DFT results

PBEsol run on PdNiAg₂ (Pmmm), no spin (remark: doubtful) finished: DOS near EF (about ±0.4 eV) = 1.018 states/eV per atom
PBEsol run on Pd₅Ge₂ (R-3m) finished: ρ = 10.70 g/cc, average nearest-neighbor distance = 2.505 Å, lattice parameter a = 4.212 Å, length of lattice vector c = 20.53 Å, average distance from the Pd site to its first coordination shell = 2.820 Å
MACE-MPA-0 (machine-learned potential) run on YSc₆InN₈ (Pmm2), -0.75% biaxial strain in the (001) plane finished: volume = 12 Å^3/atom
PBE run on In₂GaPSb₂ (P3m1) finished: E_form = -0.1 eV atom⁻¹